First-principles data

HSE06 run on diamond (C), Au_C center, spin state with total moment 3 μB for defect charge 0 and 2 μB for defect charge -1 finished: mass-weighted displacement ΔQ between charge states 0 and -1 = 1.35 amu^½ Å, maximum atomic displacement between charge states 0 and -1 = 0.09 angstrom